DFT results

crystal	system	functional	remark	result
non-crystalline Ta2O5	O-site Br (BrO), mean over sites	hybrid DFT (HSE06)	this method failed its lab check; a learned potential made the glass; only 3 of 6 sites gave a value	U_eff (q = 0) -0.06 eV
non-crystalline Si–Y–B–O (16.5 at.% Si, 12.8 at.% Y, 7.3 at.% B and 63.3 at.% O)	-	r²SCAN+rVV10	a learned potential made the glass; this method failed its lab check; its conductivities tend to be low	κ_AF at 300 K 0.718 W/(m K); 300 K thermal diffusivity 0.345 mm²/s
non-crystalline Al–Zr–Mg–O (24.3 at.% Al, 9.4 at.% Zr, 5.5 at.% Mg and 60.8 at.% O)	-	r²SCAN+rVV10	a learned potential made the glass	harmonic lattice specific heat C_V at 100 K 0.208 J g⁻¹ K⁻¹; harmonic lattice specific heat C_V at 150 K 0.353 J g⁻¹ K⁻¹; harmonic lattice specific heat C_V at 200 K 0.476 J g⁻¹ K⁻¹; harmonic lattice specific heat C_V at 250 K 0.574 J g⁻¹ K⁻¹; harmonic lattice specific heat C_V at 300 K 0.650 J g⁻¹ K⁻¹; harmonic lattice specific heat C_V at 400 K 0.752 J g⁻¹ K⁻¹
non-crystalline B–Mg–Ca–O (24.2 at.% B, 12.7 at.% Mg, 7 at.% Ca and 56 at.% O)	-	r²SCAN+rVV10	a learned potential made the glass	density (d) 2.653 g cm⁻³; Young's modulus of elasticity 76.260 GPa; mean coordination of the cations 4.298; mean bond length 1.874 Å; formation energy per atom (E_form) -2.827 eV per atom
non-crystalline Hf–Zr–O (20 at.% Hf, 13.3 at.% Zr and 66.7 at.% O)	-	r²SCAN+rVV10	a learned potential made the glass; this method failed its lab check; its conductivities tend to be low	κ_AF at 300 K 0.900 W/(m K); 300 K thermal diffusivity 0.351 mm²/s
melt-quenched amorphous S<sub>65</sub>Ga<sub>30</sub>As<sub>5</sub>	-	r²SCAN+rVV10	a learned potential made the glass	harmonic lattice specific heat C_V at 500 K 0.525 J g⁻¹ K⁻¹; harmonic lattice specific heat C_V at 600 K 0.532 J g⁻¹ K⁻¹
amorphous Hf56Si38Al6 oxynitride with 43% N	-	r²SCAN with HSE06's shift	a learned potential made the glass	calculated Tauc optical gap 3.852 eV; n(633 nm) 2.149
non-crystalline GeTeSe (atomic ratio Ge:Te:Se = 47:23:30)	-	r²SCAN+rVV10	a learned potential made the glass; this method failed its lab check; its conductivities tend to be low	κ_AF at 300 K 0.180 W/(m K); 300 K thermal diffusivity 0.128 mm²/s